First-principles data

| Compound | System | Theory | Remark | Result |
|---|---|---|---|---|
| first transition state in the aqueous cleavage of the Si-O bond of Si(OH)2-O in the ring Si(OH)2O(SiH2O)3 (a cluster model of SiO2) by OH⁻ with N(CH3)4⁺ | 3 further explicit waters, etchant at 1 mol/L, its parts already together, associative path; at this point: Si-O forms and H transfer | ωB97M-V/SMD//B3LYP-D4 | - | Si-O Wiberg bond order (bond to the leaving group) 0.63; intrinsic atomic orbital charge on the central Si 1.89 e; intrinsic atomic orbital charge on the leaving O -1.02 e; Si-O Wiberg bond order (forming bond) 0.19 |
| reaction Ru(cymene)(chd)* → Ru(cyclo[C(C(CH3)2)CHCHC(CH3)CHCH])(chd)* + H* on Ru(0001) precovered with 5.0 O per nm² | 1.59 nm² cell, chd: 1,3-cyclohexadiene, cymene: p-cymene | rev-vdW-DF2 | this method missed its lab check on clean surfaces' barriers | activation barrier from the adsorbed reactant 0.49 eV; energy of the transition state less that on the clean surface, both relative to the gas 0.59 eV |
| cassiterite (tin dioxide) | N_O–N_O complex, charge +2, spin 1, about C1 symmetry, nucleus: Sn with 6 O at 2.04 to 2.07 Å, 4.58 Å from the atom with the most spin | hybrid DFT (HSE06) | the isotropic part lacks core polarization | isotropic ¹¹⁹Sn hyperfine coupling a 13.9 MHz; axial ¹¹⁹Sn hyperfine coupling b (A∥ = a + 2b) 0.48 MHz |
| amorphous GaZnO_x (Ga/Zn = 5/1) | O atom (neighbours Ga at 1.82 Å (which has 4 O), Ga at 1.84 Å (4 O), Zn at 2.00 Å (4 O)), defect-free, quenched sample 7, 1 eV broadening, energy scale calibrated to ZnO's measured peak | r²SCAN with half a core hole | not checked against measurements; a learned potential made the glass | peak cross-section of the O K-edge absorption (1st of 2 peaks) 1.30 Mb; peak cross-section of the O K-edge absorption (2nd of 2 peaks) 1.08 Mb |
| amorphous InZnO_x (In/Zn = 2/1) | O atom (bonded to 4 In; 3.88 Å from the defect) at interstitial H (charge -1; as a hydroxyl; nearest metals In at 2.4 Å, In at 2.6 Å, Zn at 2.7 Å, Zn at 2.7 Å and In at 2.8 Å) | DFT (r2SCAN) | not checked against measurements; a learned potential made the glass; it may ionize in a larger cell; metals trap two of the electrons, and in HSE06 such forms are almost never as stable as charge +1; without the cell's charged background, about 0.2 eV higher per unit of positive charge; with the core hole its sign may differ | initial-state O 1s binding-energy shift (relative to its element's mean in the defect-free film) -0.34 eV; initial-state O 1s binding-energy shift (relative to the same atom without the defect) -0.06 eV |
| Se at the coincidence interface of Cu(111) with Ru(0001) | one solute atom per 0.72 nm², matched at 13:12 surface cells, rotated by 16.1°, Ru strained by -2.7% and -2.7% | DFT (PBEsol) | not checked against measurements; an idealized interface, with no sites tried inside the Ru | segregation energy from a substitutional site in bulk Cu (negative if bound) (most stable site) -0.44 eV |
| Al substituting for Si at the coincidence interface of Si-terminated CoSi2(111) with N-terminated WC-type TaN(0001) | one solute atom per 0.86 nm², matched at 7:12 surface cells, rotated by 10.9°, TaN strained by -2.2% and -2.2% | DFT (PBEsol) | not checked against measurements; an idealized interface, with no sites tried inside the TaN; a lower structure may exist; the clean interface may be only metastable | segregation energy from a substitutional site in bulk CoSi2 (negative if bound) (most stable site) -0.81 eV |
| H diffusion along the coincidence interface of Rh(111) with O-terminated α-quartz SiO2(0001) | matched at 13:4 surface cells, rotated by 13.9°, SiO2 strained by -1.5% and -1.5% | DFT (PBEsol) | the same calculation in r2SCAN missed its lab check; an idealized interface; some host atoms leave their sites in the lowest form; a lower state lies just beyond the searched zone | energy of the interstitial H above the most stable state of H there 0.00 eV |
| monoclinic zirconia | Si_Zr–Ge_Zr complex, charge -2, C1 symmetry, local vibrational mode: the 3rd highest of 3, mainly a stretch of O-Si | DFT (r2SCAN) | the structure may be metastable in r2SCAN | share of the mode's kinetic energy (on an O 1.65 Å from the defect's Si) 0.59; share of the mode's kinetic energy (on the defect's Si) 0.21; share of the mode's kinetic energy (on an O 1.64 Å from the defect's Si) 0.09; share of the mode's kinetic energy (on an O 1.68 Å from the defect's Si) 0.06 |
| non-crystalline In–Ga–Zn oxide with [In]:[Ga]:[Zn] = 5:1:3 | O atom (bonded to 2 In and 2 Zn; 2.92 Å from the defect) at interstitial H (charge -1; as H on metal; nearest metals In at 1.8 Å, In at 1.9 Å, Zn at 2.8 Å, Ga at 2.9 Å and Zn at 3.2 Å) | DFT (r2SCAN) | such values missed their lab check; a learned potential made the glass; usually not the lowest form at this charge; the sign means little, as η is near 1 | quadrupole coupling C_Q of ¹⁷O 2.37 MHz; field-gradient asymmetry η 0.95 |
| regular Ge-Ge bond with added NH near the interface of nitrided GeO2 on Ge(001) | 1.1 Å into the Ge from interface 2 | hybrid DFT (HSE06) | one site in one model | net spin moment (charge state +1) 1 μB; largest Hirshfeld spin of one atom, on Ge (charge state +1) 0.40 μB |
| wurtzite zinc oxide | point defect Pd_Zn, charge -1, spin 1/2, about Cs symmetry, nucleus: Pd with 3 O at 2.10 to 2.31 Å, part of the defect and with the most spin | r²SCAN on HSE06 geometries | - | net spin on the atom (in its Voronoi cell) 0.711 electrons |
| SiH3SiHSiH3 on Si-terminated tetragonal WSi2(112) with 14.5 preadsorbed F atoms per nm² | 1.24 nm² cell | rev-vdW-DF2 | the surface itself rearranges; the layer rearranges into a higher form than its reference, and a lower one may exist; the layer has a lower arrangement that the search missed; may include a further rebuilding of the surface | net Bader charge on the adsorbate 0.34 e; work function change on adsorption -0.40 eV; highest harmonic wavenumber of the adsorbate 2208 cm-1 |
| amorphous In-Ga-Zn oxide (In:Ga:Zn = 3:2:1) | Ga atom (neighbours O at 1.85, 1.85 and 1.90 Å; nearest metal Ga at 3.03 Å; 2.02 Å from the defect) with the most spin in its sphere at an O vacancy holding one H (charge 0; as H on metal; the missing O was bonded to 2 In, 1 Ga and 1 Zn; nearest metals Zn at 1.9 Å, Ga at 2.0 Å, In at 2.5 Å, In at 3.0 Å and In at 3.6 Å) | DFT (r2SCAN) | a learned potential made the glass; it may ionize in a larger cell; this form is never the stable one in HSE06 | net s spin on the atom (in its PAW sphere) 0.129 electrons; net p spin on the atom (in its PAW sphere) 0.103 electrons; net d spin on the atom (in its PAW sphere) 0.005 electrons |
| C11b MoSi2(110) / 4 atomic planes of bcc W(110) / C11b MoSi2(110) junction | listed from the bottom up, matched at 4:10:4 surface cells, strained by up to 0.7%, each crystal's close-packed rows turned from the last one's by 4° then 4° | DFT (PBEsol) | the same calculation in r2SCAN missed its lab check; an idealized interface | work of adhesion (between the W and the upper MoSi2) 4.77 J/m² |
| a-InGaZnO4 (6.9 OH/nm²) | band of the Al-Cl stretch of Cl bonded to Al (one mode per cell) at the reacting site before the step O-H* + O-AlCl2* → (O)2AlCl* + HCl (earlier: AlCl3 monomer binds at O-H and loses Cl as HCl), 1.2 nm² cell | r²SCAN+rVV10 | not checked against measurements; one small patch, and a learned potential made the glass; other bonds also changed, which the equation doesn't show | infrared intensity (per cell, field normal to the surface) 44 km/mol |